formula & space group & system & measured & functional & remark & result \\
\hline
Cu2NbO6V & R3 & [0001] axis strained uniaxially by -4.5% & - & WC & - & calculated lowest direct bandgap 0.826 eV \\
CoAu6In2 & C2/m & - & - & PBEsol & - & mean atomic volume 17.2 Å³/atom \\
CoGeRe & P-62m & lattice parameters set to MnCoGe values & - & MS-PBEl & - & near-Fermi-level density of states (DOS, window half-width ≈ 0.2 eV) 0.785 states/eV per atom; spin polarization P close to the Fermi level -3.93 %; maximum atom-resolved spin moment 0.773 μB \\
bilayer nickelate La-326 & - & - & - & AM05 & doubtful: it includes the strain energy of another functional's geometry & formation enthalpy -2.55 eV atom⁻¹ \\
magnesium metasilicate & Pbca & shear strain of +3% between the [010] and [001] directions & unstrained MgSiO3 (enstatite, Pbca): static permittivity = 8.23 & PBEsol & - & static dielectric constant ε_0 7.4 \\
SnGe3Se3Te & Pm & +1.2% biaxial strain in the (001) plane & - & LDA & - & calculated electronic band gap 0.60 eV \\
Co3Fe2NiPt2 & Amm2 & - & - & PBEsol & - & net spin moment 1.51 μB/atom \\
IrRh7 & Fm-3m & - & - & r2SCAN & - & isotropic Poisson ratio (VRH) 0.252; longitudinal sound velocity v_l (polycrystalline) 6.200 km/s; S-wave velocity of the polycrystalline material 3.569 km/s; elastic Debye temperature θ_D 492.3 K \\
uranium nitride chloride & P4/nmm & [001] axis strained by +3%, remaining dimensions unchanged & - & LDA+U & - & net spin moment 0.67 μB/atom \\
As2K2OSc2 & I4/mmm & - & - & HSE06 & - & calculated lowest direct bandgap 0.735 eV \\
BeHgSe4Zn2 & R3m & [0001] axis strained uniaxially by +3% & - & PET-OMat-S+D3(BJ) (machine-learned potential) & - & strain energy per atom 6.398 meV per atom; stress along the uniaxial loading direction (positive for tension) 3.041 GPa \\
HfV3Al2C2 & P3m1 & - & - & PET-OMAD-S (machine-learned potential) & - & wavenumber of the lowest-lying optical phonon at the Brillouin zone centre (negative if imaginary) 83.00 1/cm \\